Simulation summary

r2SCAN run on (01-11) CuPt4B2 surface (#164) finished: surface energy γ = 1.18 J/m²
r2SCAN run on Ru2Ni8PrLa (#21), H in an interstitial position (H_i) (remark: 4f moments left out) finished: drop in the cell's total magnetization with one H atom added = 0.62 μ_B
r2SCAN run on MoW2Ge (#129) finished: shear modulus = 155 GPa, elastic modulus (E) = 386 GPa
r2SCAN run on (10-11) Al3Th surface (#194) finished: WF = 3.97 eV
r²SCAN+rVV10 run on InHgAsSe (#160) finished: crystal density = 6.83 g/cm³, energy relative to competing phases = 24 meV atom⁻¹, cohesive energy = 2.61 eV/atom
r2SCAN run on La2BN3 (#14) finished: crystal density = 6.30 g/cm³, cohesive energy = 6.20 eV/atom
r2SCAN run on RhZnP (Pnma), (100) surface finished: WF = 4.77 eV
r2SCAN run on Sc7Ge3S4 (#139) finished: volume = 19.2 Å^3/atom
r2SCAN run on Y9Hf2N13 (P4/mmm) finished: volume = 14.3 Å^3/atom
r2SCAN run on Mg26O25 (#47) finished: calculated bandgap = 0.00 eV
RPBE run on (0001) Ti2KCO2 surface (#194), slab: large finished: RPBE adsorption energy of H = 0.14 eV
r2SCAN run on Os3CoY2Si4 (#134) finished: crystal density = 9.43 g/cm³, energy relative to competing phases = 1 meV atom⁻¹, cohesive energy = 6.38 eV/atom, total DOS at the Fermi energy = 0.46 per eV per atom
r²SCAN+rVV10 run on AsO2F (Cc) finished: magnetic moment = 0.00 μ_B/atom
r2SCAN run on Pt3NiWV (#59) finished: magnetic moment = 0.00 μ_B/atom
r²SCAN+rVV10 run on CaBaTe2 (#166) finished: ΔH_f = -1.99 eV/atom
r2SCAN run on Ni6SiTe2 (I4mm) finished: crystal density = 8.31 g/cm³, cohesive energy = 4.38 eV/atom, total DOS at the Fermi energy = 0.548 per eV per atom
r2SCAN run on NbCsTeO6 (#91), neutral O vacancy (VO), O-rich growth conditions finished: formation energy E_f = 2.37 eV
r²SCAN+rVV10 run on Zr9Sc4S24 (#162) finished: magnetic moment = 0.00 μ_B/atom
r2SCAN run on (11-22) C14 Be2Mo surface (#194) finished: surface energy γ = 3.30 J/m²
r2SCAN run on GaZr2TaO8 (I-4) finished: calculated bandgap = 3.92 eV
HSE06 run on BiTa6O30As5 (#3) finished: calculated bandgap = 3.52 eV
r²SCAN+rVV10 run on TlGeCl3 (#11) finished: magnetic moment = 0.00 μ_B/atom
r2SCAN run on ZnThAsN (#166) finished: bulk modulus K = 107 GPa
r2SCAN run on (010) In9Rh4La11 surface (#65) finished: WF = 2.32 eV